First-principles data

Task: estimate the r2SCAN+rVV10 shifted to the HSE06 gap result for C30H36Br2N2O4 (P-1, triclinic).
Answer: n_∞ 1.81, high-frequency dielectric constant 3.27, n at 589 nm 1.93, long-wavelength Δn 0.411, optical birefringence at 589 nm 0.560 and optical absorption edge at 1 μm⁻¹ (direct transitions only) 2.59 eV

Task: estimate the r2SCAN+U result for Cr2K4O7 (C2, monoclinic).
Answer: effective mass of electrons along the crystallographic b axis 18 m_0 and m_e* at 3° from c 23 m_0

Q: What does r2SCAN+rVV10 shifted to the HSE06 gap give for AuCs4H3 (Pmmm, orthorhombic)?
A: The theoretical optical absorption onset relative to E_g is 0.29 eV, the optical absorption edge at 10 μm⁻¹ (direct transitions only) is 3.37 eV, the absorption coefficient at 589 nm from direct transitions is 0.00 per μm and the limiting efficiency of a 0.5-micrometre-thick solar cell based on the direct absorption spectrum is 9.2 %.

Task: estimate the r2SCAN result for InZnPtLa2 (P2_1/m, monoclinic).
Answer: D(E_F) 0.56 per eV per atom

Q: What does r2SCAN give for Ta5Nb4Mo (P4/mmm)?
A: The unscreened Drude plasma frequency ħω_p is 7.69 eV, the minimum unscreened plasma energy over polarizations is 6.55 eV, the lowest bulk plasmon energy is 14.04 eV, the plasmonic figure of merit −ε′/ε″ at 633 nm is 0.20, the opaque-surface solar absorptance α_sol is 33 % and the T_vis of a 10 nm film is 29 %.

Q: What does r2SCAN give for the Mössbauer hyperfine parameters of 121Sb in Sn2Pt3Sb (Cmcm, orthorhombic)?
A: The isomer shift at Sb nuclei (InSb standard) is 0.20 mm/s.

Experimentally, Mg3Si2O5(OH)4 (serpentine) has a longitudinal speed of sound of 6.63 km/s, a transverse speed of sound of 3.74 km/s and a Debye temperature of 540 K (from elastic constants).
Task: estimate the r2SCAN+rVV10 result for Mg3Si2O5(OH)4 (P31m).
Answer: Pugh's ratio B/G 2.21, speed of longitudinal sound waves 6.93 km/s, transverse sound velocity 3.68 km/s, average elastic wave velocity v_m 4.12 km/s, θ_D 573 K and lower limit of lattice thermal conductivity 1.7 W/(m K)

Q: What does r2SCAN give for Mo2AcNaO8 (I-4, tetragonal)?
A: The splitting of the top two valence bands is 0.00 eV.

Task: estimate the HSE06 result for PtLaSbO6 (P312, trigonal).
Answer: theoretical energy band gap 4.16 eV

Q: What does r2SCAN+U give for Ni2O4B (Pnma, orthorhombic)?
A: The m_h* along c is 2.9 m_0, the hole effective mass along a is 5.5 m_0 and the hole eff. mass (b direction) is 10 m_0.

Task: estimate the r2SCAN+rVV10 result for C15H13MnN2O4 (P-1).
Answer: formation energy relative to the convex hull 277 meV atom⁻¹, atomisation energy per atom 5.08 eV atom⁻¹ and mass density 1.64 g cm⁻³

Task: estimate the r2SCAN result for Ga3Ag4MgLa2 (P-4m2, tetragonal).
Answer: maximum ρλ over the transport axes 24.0 ×10⁻¹⁶ Ω m²